optB88-vdW on rev-vdW-DF2 geometries run on clean tungsten (110) surface, ordered monolayer of the carboxylic acid C13H23F3O2 (R-COOH → RCOO* + ½ H2, R = 12,12,12-trifluorododecyl), surface density 3.54 molecules per nm², 1 in each cell (remark: this kind of calculation missed its lab check; such changes were mostly too negative; noisy by about 0.05 eV; a carboxylate has bent over, and binds through its carbon too) finished: overlayer-induced change in work function ΔW = -0.16 eV
rev-vdW-DF2 run on clean nickel (111) surface, ordered monolayer of the carboxylic acid C13H26O2 (R-COOH → RCOO* + ½ H2, R = dodecyl), surface density 4.81 molecules per nm², 1 in each cell (remark: this kind of calculation missed its lab check; such changes were mostly too negative) finished: overlayer-induced change in work function ΔW = -1.55 eV
optB88-vdW on rev-vdW-DF2 geometries run on adsorbate-free hexagonal-phase La2O3(0001), ordered monolayer of the sulfonic acid C6H6O3S (R-SO3H → RSO3* + H*, R = phenyl, H* on a surface anion), surface density 3.74 molecules per nm², 2 in each cell (remark: this kind of calculation missed its lab check; such changes were mostly too negative; includes a rearrangement of the surface) finished: work function change upon coating (vacuum level shift, no band bending) = -1.03 eV
r2SCAN+rVV10 on rev-vdW-DF2 geometries run on bare (10-10) surface of AlN, ordered monolayer of the carboxylic acid C7H6O2 (R-COOH → RCOO* + H*, R = phenyl, H* on a surface anion), surface density 4.32 molecules per nm², 2 in each cell (remark: this kind of calculation missed its lab check; such changes were mostly too negative) finished: work function change upon coating (vacuum level shift, no band bending) = -1.28 eV
optB88-vdW on rev-vdW-DF2 geometries run on bare Ti(0001), ordered monolayer of the phosphonic acid C18H39O3P (R-PO(OH)2 → RPO3H* + ½ H2, R = octadecyl), 4.49 molecules per nm², 1 per cell (remark: this kind of calculation missed its lab check; r2SCAN+rVV10's magnetism here may be an artefact; such changes were mostly too negative; noisy by about 0.05 eV; without spin, though the layer may be magnetic) finished: overlayer-induced change in work function ΔW = -2.09 eV
BEEF-vdW on rev-vdW-DF2 geometries run on bare (10-10) surface of GaN, ordered monolayer of the amine C18H39N (R-NH2 → RNH2*, R = octadecyl), surface density 4.06 molecules per nm², 2 in each cell (remark: this kind of calculation missed its lab check; such changes were mostly too negative; protons moved, so the layer isn't quite the equation's product) finished: work function change upon coating (vacuum level shift, no band bending) = -1.59 eV
rev-vdW-DF2 run on clean silver (111) surface, ordered monolayer of the thiol C12H23F3S (R-SH → RS* + ½ H2, R = 12,12,12-trifluorododecyl), surface density 3.47 molecules per nm², 1 in each cell (remark: this kind of calculation missed its lab check; without the metal adatoms that real thiolates bind; such changes were mostly too negative) finished: overlayer-induced change in work function ΔW = 0.41 eV
rev-vdW-DF2 run on clean tantalum (110) surface, ordered monolayer of the amine C6H7N (R-NH2 → RNH2*, R = phenyl), surface density 5.21 molecules per nm², 2 in each cell (remark: this kind of calculation missed its lab check; such changes were mostly too negative; not every molecule is bonded to the surface) finished: overlayer-induced change in work function ΔW = -1.40 eV
rev-vdW-DF2 run on clean aluminum (111) surface, ordered monolayer of the carboxylic acid C7H5F9O2 (R-COOH → RCOO* + ½ H2, R = 1H,1H,2H,2H-perfluorohexyl), surface density 3.63 molecules per nm², 1 in each cell (remark: this kind of calculation missed its lab check; such changes were mostly too negative; a thicker slab binds a little more weakly) finished: overlayer-induced change in work function ΔW = 0.29 eV
rev-vdW-DF2 run on clean platinum (111) surface, ordered monolayer of the phosphonic acid C4H11O3P (R-PO(OH)2 → RPO3* + H2, R = butyl), surface density 5 molecules per nm², 1 in each cell (remark: this kind of calculation missed its lab check; such changes were mostly too negative) finished: overlayer-induced change in work function ΔW = -1.79 eV
optB88-vdW on rev-vdW-DF2 geometries run on bare Rh(111), ordered monolayer of the phosphonic acid C6H7O3P (R-PO(OH)2 → RPO3H* + ½ H2, R = phenyl), 4.02 molecules per nm², 2 per cell (remark: this kind of calculation missed its lab check; such changes were mostly too negative; noisy by about 0.05 eV) finished: overlayer-induced change in work function ΔW = -1.67 eV
r2SCAN+rVV10 on rev-vdW-DF2 geometries run on bare TiN(100), ordered monolayer of the phosphonic acid C11H26NO3P (R-PO(OH)2 → RPO3H* + ½ H2, R = 11-aminoundecyl), 4.48 molecules per nm², 2 per cell (remark: this kind of calculation missed its lab check; such changes were mostly too negative) finished: overlayer-induced change in work function ΔW = 0.41 eV
rev-vdW-DF2 run on β-Si3N4(0001) with OH at 6.0 × 10¹⁴ cm⁻² and NH at 6.0 × 10¹⁴ cm⁻², ordered monolayer of the aminosilane C10H16F9NSi (O-H* + R-SiMe2(NMe2) → O-SiMe2R* + HNMe2, R = 1H,1H,2H,2H-perfluorohexyl), surface density 2 molecules per nm², 1 in each cell (remark: this kind of calculation missed its lab check; such changes were mostly too negative) finished: work function change upon coating (vacuum level shift, no band bending) = -0.39 eV
r2SCAN+rVV10 on rev-vdW-DF2 geometries run on bare (110) surface of RuAl, ordered monolayer of the thiol C18H38S (R-SH → RS* + ½ H2, R = octadecyl), surface density 3.99 molecules per nm², 1 in each cell (remark: this kind of calculation missed its lab check; r2SCAN+rVV10's magnetism here may be an artefact; such changes were mostly too negative) finished: overlayer-induced change in work function ΔW = -1.25 eV
optB88-vdW on rev-vdW-DF2 geometries run on α-SiO2(0001) (quartz) bearing 9.7 geminal Si-OH groups per nm², ordered monolayer of the aminosilane C10H16F9NSi (O-H* + R-SiMe2(NMe2) → O-SiMe2R* + HNMe2, R = 1H,1H,2H,2H-perfluorohexyl), surface density 2.44 molecules per nm², 2 in each cell (remark: this kind of calculation missed its lab check; such changes were mostly too negative) finished: work function change upon coating (vacuum level shift, no band bending) = -0.02 eV
rev-vdW-DF2 run on clean niobium (110) surface, ordered monolayer of the thiol C8H18S (R-SH → RS* + ½ H2, R = octyl), surface density 5.21 molecules per nm², 2 in each cell (remark: this kind of calculation missed its lab check; such changes were mostly too negative) finished: overlayer-induced change in work function ΔW = -2.33 eV
optB88-vdW on rev-vdW-DF2 geometries run on bare Ir(111), ordered monolayer of the sulfonic acid C8H18O3S (R-SO3H → RSO3* + ½ H2, R = octyl), 5.24 molecules per nm², 1 per cell (remark: this kind of calculation missed its lab check; such changes were mostly too negative; noisy by about 0.05 eV) finished: overlayer-induced change in work function ΔW = -3.51 eV
rev-vdW-DF2 run on bare rutile GeO2(110), ordered monolayer of the phosphonic acid C18H39O3P (R-PO(OH)2 → RPO3H* + H*, R = octadecyl, H* on a surface anion), 2.8 molecules per nm², 1 per cell (remark: this kind of calculation missed its lab check; sensitive to the slab's thickness; such changes were mostly too negative) finished: work function change upon coating (vacuum level shift, no band bending) = -2.37 eV
optB88-vdW on rev-vdW-DF2 geometries run on clean copper (100) surface, ordered monolayer of the phosphonic acid C12H24F3O3P (R-PO(OH)2 → RPO3H* + ½ H2, R = 12,12,12-trifluorododecyl), surface density 3.16 molecules per nm², 1 in each cell (remark: this kind of calculation missed its lab check; such changes were mostly too negative; noisy by about 0.05 eV) finished: overlayer-induced change in work function ΔW = -0.51 eV
r2SCAN+rVV10 on rev-vdW-DF2 geometries run on clean ruthenium (10-10) surface, ordered monolayer of the thiol C12H26S (R-SH → RS* + ½ H2, R = dodecyl), surface density 3.49 molecules per nm², 2 in each cell (remark: this kind of calculation missed its lab check; such changes were mostly too negative) finished: overlayer-induced change in work function ΔW = -1.37 eV
rev-vdW-DF2 run on clean rutile TiO2(110), ordered monolayer of the thiol C12H10S (R-SH → RS* + H*, R = biphenyl-4-yl, H* on a surface anion), surface density 5.23 molecules per nm², 2 in each cell (remark: this kind of calculation missed its lab check; sensitive to the slab's thickness; such changes were mostly too negative; not every molecule is bonded to the surface; protons moved, so the layer isn't quite the equation's product; may be far off, as the layer closes the slab's gap) finished: work function change upon coating (vacuum level shift, no band bending) = -0.88 eV
r2SCAN+rVV10 on rev-vdW-DF2 geometries run on clean rutile SnO2(110), ordered monolayer of the carboxylic acid C5H10O2 (R-COOH → RCOO* + H*, R = butyl, H* on a surface anion), surface density 4.66 molecules per nm², 2 in each cell (remark: this kind of calculation missed its lab check; sensitive to the slab's thickness; such changes were mostly too negative; not every molecule is bonded to the surface; protons moved, so the layer isn't quite the equation's product) finished: work function change upon coating (vacuum level shift, no band bending) = -2.19 eV
BEEF-vdW on rev-vdW-DF2 geometries run on bare wurtzite ZnO(10-10), ordered monolayer of the thiol C2H6S (R-SH → RS* + H*, R = ethyl, H* on a surface anion), 3.98 molecules per nm², 2 per cell (remark: this kind of calculation missed its lab check; such changes were mostly too negative) finished: work function change upon coating (vacuum level shift, no band bending) = -0.55 eV
rev-vdW-DF2 run on 4H-SiC(0001), with one OH on each top Si atom, ordered monolayer of the aminosilane C8H21NSi (O-H* + R-SiMe2(NMe2) → O-SiMe2R* + HNMe2, R = butyl), 2.04 molecules per nm², 1 per cell (remark: this kind of calculation missed its lab check; on the hexagonally stacked one of this polytype's two terraces; such changes were mostly too negative; the uncoated slab has two close forms, which differ in work function) finished: work function change upon coating (vacuum level shift, no band bending) = 0.03 eV